{"formula": "PtV2Te6", "sg": "C2/m", "xc": "r2SCAN+D3(BJ)", "formation energy [eV/atom]": -0.4}
{"formula": "Al₂Cu₂Ca", "sg": "I4/mmm, tetragonal", "case": "(100) surface, 6.2 Å thick", "xc": "DFT (LDA)", "work function [eV]": 3.5}
{"formula": "Rh₂SrB₂", "sg": "Fddd, orthorhombic", "case": "O replacing B, substitution level 1/12", "xc": "DFT-r2SCAN", "density of states within about 0.4 eV of the Fermi level [states/eV per atom]": 0.267}
{"formula": "CsTlIn2I4", "sg": "P2/m", "case": "neutral Cs vacancy, 32-atom cell", "xc": "DFT-r2SCAN", "net spin moment of the cell [μB]": 1, "largest spin moment on one atom [μB]": 0.358}
{"formula": "BaCaPtAl", "sg": "R3m", "case": "K substituting for Ba, 1 in 7", "xc": "DFT-r2SCAN", "lattice constant a [Å]": 4.336, "lattice constant c [Å]": 24.82, "mean distance from the doped site to its 6 nearest neighbours [Å]": 3.601, "change in volume per atom [%]": -0.290}
{"formula": "Zn3Se2Te", "sg": "I-4m2", "xc": "DFT (LDA)", "hole mass (harmonic mean over directions) [m_e]": 0.168}
{"formula": "4H-germanium carbide", "sg": "P6₃mc, hexagonal", "xc": "evGW0@r2SCAN", "calculated widest gap near the Fermi level [eV]": 2.875, "calculated gap between filled and empty levels [eV]": 2.875}
{"formula": "In₂K₂I₅Br", "sg": "P1, triclinic", "xc": "DFT (LDA)", "remark": "doubtful: it includes the strain energy of another functional's geometry", "energy of mixing from KInI3 and KInBr3 in the R3 structure [meV/atom]": 4.274}